Computed values

SevenNet-0+D3(BJ) (machine-learned potential) gives a sheet of β-InSe (space group P63/mmc) (1 layer) a formation energy per atom of -0.44 eV atom⁻¹.

As measured, YTaO4 (phase not stated) has an optical gap of 5.2 eV (luminescence excitation spectrum). HSE predicts that YTaO4 (space group #4) has a calculated VBM–CBM gap of 4.63 eV.

GGA-PBEsol gives TiTaSi4(110) surface (space group #22) (4.1 Å film) a density of states within about 0.2 eV of the Fermi energy of 0.697 states/eV per atom.

r²SCAN gives a substitutional Ge impurity at the As site (GeAs) in lautite (CuAsS) (1 in 8) a density of states within about 0.4 eV of the Fermi energy of 0.186 states/eV per atom.

rev-vdW-DF2 predicts that a two-dimensional crystal of SnGePI (space group #31) (1 layer) has a CBM depth below vacuum of 4.32 eV.

GGA-PBEsol predicts that a neutral Sn vacancy in SnSi4C5 (space group R3m) (40-atom cell, from the pure elements) has a formation energy E_f of 4.36 eV.

SevenNet-0 (machine-learned potential) gives a substitutional P impurity at the S site (PS) (next to 3 Sn) in ZrSn3S8 (space group #166) (1 in 16) a ΔE_sub of 1.10 eV.

GGA-PBEsol gives Cd6Te5Se (space group #8) a m_e* of 0.06 m₀.

GGA-PBE gives a neutral Pt vacancy (VPt) in IrPtO4 (space group #164) (24-atom cell, from the pure elements) (remark: doubtful: it includes the strain energy of another functional's geometry) a formation energy E_f of 3.52 eV.

GGA-PBEsol gives a neutral H interstitial (H_i) in W3Mo2 (space group #139) (25-atom cell) (remark: doubtful) a density of states within about 0.4 eV of the Fermi energy of 0.552 states/eV per atom.

GGA-PBEsol gives Al substituting for Si in wurtzite SiGe (space group P63mc) (1 in 18) an a of 3.914 angstrom, a lattice constant c of 6.493 angstrom, an average distance from the dopant site to its 4 nearest neighbors of 2.451 angstrom and a relative change in volume per atom of 0.532 %.

WC gives As substituting for Si in Ge9Si (space group R3m) (1 in 4) a calculated gap between the highest occupied and lowest unoccupied levels of 0.000 eV.